Computed values

At the DFT-PBEsol level, PbCdSSe (R3m) (remark: doubtful) shows a mean electronic dielectric constant ε∞ of 14.59, a mean phonon thermal conductivity κph at a temperature of 300 K of 1.273 W m-1 K-1, a κ_lat ⊥ c at 300 K of 1.257 W m-1 K-1, a c-axis lattice thermal conductivity at 300 K of 1.307 W m-1 K-1, an isotropic average of the lattice thermal conductivity tensor at 300 K in the absence of isotopic disorder of 1.276 W m-1 K-1 and a zero-frequency electronic refractive index (directional average) of 3.820.
At the DFT-PBEsol level, Co8SiGe (P4/m, no. 83) shows a bulk elastic modulus of 228 GPa.
At the DFT-PBEsol level, Ba3MgGe2 (barium magnesium germanide) (Pn-3m, no. 224) shows a ΔHf of -0.30 eV atom⁻¹.
According to DFT-r2SCAN, AlBNAs (Pmm2) has a density of states within about 0.2 eV of the Fermi energy of 0.189 states/eV per atom and an average vF of 8.432 10⁵ m/s.
At the BEEF-vdW level, Ca3MgCu2 intermetallic (P4/mmm, no. 123) ((100) biaxial strain, ε = -0.5%) shows a density of states within about 0.2 eV of the Fermi energy of 0.862 states/eV per atom, a strain energy of 0.195 meV atom⁻¹ and a mean biaxial stress (tension positive) of -0.236 GPa.
At the CAM-B3LYP level, Na4H2O2BrCl (Pm, no. 6) ([010] axis strained by -3%, remaining dimensions unchanged) shows a computed band gap Eg of 7.65 eV.
At the optB86b-vdW level, Zr3PtSe8 (zirconium platinum selenide) (P-3m1, no. 164) (external pressure of 6 GPa) shows a density of states within about 0.4 eV of the Fermi energy of 0.213 states/eV per atom.
At the PET-OMAD-S (machine-learned potential) level, Nb2Mo (I4/mmm) shows a Voigt–Reuss–Hill shear modulus of 53.50 GPa, a Young's modulus E in the Hill approximation of 146.0 GPa, a stiffness matrix element C11 of 288.2 GPa, a stiffness matrix element C12 of 129.4 GPa, a stiffness matrix element C13 of 124.0 GPa and a stiffness matrix element C33 of 286.0 GPa.